Simulation summary

r2SCAN gives In2La in Imma a formation energy of -0.7 eV/atom. r2SCAN predicts that scandium carbodiimide in C2/m has a volume of 14 Å³/atom.